DFT results

We ran r²SCAN+rVV10 on SrTiO<sub>3</sub> (perovskite, 8 f.u. cell, 4 Ca in place of Sr) (one quasi-random cell, (001) film clamped to the lattice of SrMoO3, space group Pm) (remark: not checked against measurements; for one orientation of the dopants) and found that its mean bond length of Sr is 2.694 Å, its shortest bond of Sr is 2.471 Å, its effective coordination number of Sr is 10.2, its largest displacement of Sr from its ideal site is 0.21 Å, its mean bond length of Ca is 2.506 Å and its shortest bond of Ca is 2.347 Å.